Simulation summary

compound  space group  method  volume per atom [Å^3/atom]
Sr3Ir3Zn  Cmcm, orthorhombic  DFT-r2SCAN  24.1